Computed values

With PW91, we obtain for Ru₂PAs(0 1 0) surface [Pmn2₁, no. 31] (16.9 Å film) a work function of 4.62 eV. Calculations on MoSiC₂ [P3m1, no. 156] with DFT-PBE yield a lattice constant a of 3.117 Å and a lattice constant c of 11.04 Å. Calculations on Ga₂PN [P-4m2, no. 115] with DFT-r2SCAN (remark: doubtful: it includes the strain energy of another functional's geometry) yield an energy of mixing from GaP and GaN in the F-43m structure of 252.2 meV/atom. Calculations on the (100) surface of TiO2(B) [C2/m] (5.8 Å film) with PBE+U (remark: doubtful: it includes the strain energy of another functional's geometry) yield a surface energy of 1.33 J/m2. In the lab, TiO2 (rutile, P42/mnm) shows a mean surface energy of 2.2 J/m² (surface enthalpy). With PBE+D3(BJ), we obtain for a 2D sheet of SnPbO₂ [P4/nmm, no. 129] (2 layers) a mean distance to the nearest neighbour of 2.282 Å, a height between the outermost atoms of 7.557 Å and a mean spacing of the layers of 5.217 Å. With HSE06@PBE, we obtain for HfSiO₄ [F-43m, no. 216] a computed widest gap near the Fermi level of 6.458 eV and a computed gap between filled and empty levels of 6.458 eV. Measurements on HfSiO4 (amorphous) find a band gap of 6.0 eV. With SevenNet-l3i5+D3(BJ) (machine-learned potential), we obtain for the Mg_Ga defect (site 2 of 2) in Ga₂InN₃ [P6₃mc, no. 186] (1 in 12) a substitution energy of 0.01 eV. Calculations on a neutral Li interstitial in Li4RhH4 [I4/m] (36-atom cell, from the pure elements) with AM05 (remark: doubtful: it includes the strain energy of another functional's geometry) yield a defect formation energy of 1.63 eV. Calculations on alpha-Y(10-10) surface (12.5 Å film) with MEAM (force field) yield a surface energy of 1.59 J/m2. Calculations on TaBaS₃(10-10) surface [P6₃/mmc, no. 194] (17.7 Å film) with DFT-PBE yield a density of states within about 0.2 eV of the Fermi level of 0.284 states/eV per atom. With HSEsol, we obtain for InScN₂(1 1 0) surface [P4/mmm, no. 123] (11.4 Å film) a computed band gap of 0.87 eV. With DFT-PBE, we obtain for RuMo [Pm-3m, no. 221] a density of 10.87 g/cm³, a mean distance to the nearest neighbour of 2.694 Å, a mean distance from Mo to its 8 nearest neighbours of 2.694 Å and a mean distance from Ru to its 8 nearest neighbours of 2.694 Å. Calculations on In2Al8P5Sb5 [Cm] with HSE06@PBE yield a computed band gap of 1.11 eV. Calculations on SnGe [Pmma, no. 51] with DFT-r2SCAN yield a lattice constant a of 4.315 Å, a lattice constant b of 4.339 Å and a lattice constant c of 6.168 Å. With RPBE, we obtain for the (001) surface of rock-salt ScSb [Fm-3m] (11.8 Å film) a work function of 4.17 eV. Calculations on a sheet of HfPtS2Se2 [Pm] (2 layers) with HSE06@PBE yield a computed band gap of 0.87 eV. With DFT-r2SCAN, we obtain for the v_N⁰ defect (site 5 of 6) in Nb₃TiHf₂N₆ [P3m1, no. 156] (48-atom cell, from the pure elements) (remark: doubtful) a defect formation energy of 3.40 eV. Calculations on the v_Se⁰ defect (next to 1 Fe and 3 Ir) in Ir₄CuFeSe₈ [F-43m, no. 216] (28-atom cell) with DFT-PBE (remark: not the ground state) yield a density of states within about 0.4 eV of the Fermi level of 0.500 states/eV per atom, a spin polarisation near the Fermi level of -21.22 %, a net spin moment of the cell of 7.614 μB and a largest spin moment on one atom of 3.014 μB. With DFT-PBEsol, we obtain for the Ni_Cr defect (site 1 of 2) in Cr₂Ti₂ZrN₅ [R3m, no. 160] (1 in 8) a lattice constant a of 3.022 Å, a lattice constant c of 36.00 Å, a mean distance from the doped site to its 6 nearest neighbours of 2.126 Å and a change in volume per atom of 0.213 %. Calculations on the F_O defect in AlCsO₂ [Fd-3m, no. 227] (1 in 16) with DFT-PBE yield a computed widest gap near the Fermi level of 3.788 eV and a computed gap between filled and empty levels of 0.000 eV. Calculations on Co₂Ir(0 0 1) surface [C2/c, no. 15] (10.4 Å film) with DFT-PBEsol yield a net moment of 1.26 μB/atom. Calculations on Zn₃CdS₄ [Amm2, no. 38] with r²SCAN+D3(BJ) yield a highest zone-centre vibration of the computed cell of 356.7 cm⁻¹. Calculations on L12 AlPt₃(1 1 1) surface (8.9 Å film) with RPBE yield a density of states within about 0.2 eV of the Fermi level of 0.876 states/eV per atom. With PBE+D3(BJ), we obtain for Ti₂Cl₃Br₃ [R3, no. 146] a volume of 24.7 Å³/atom.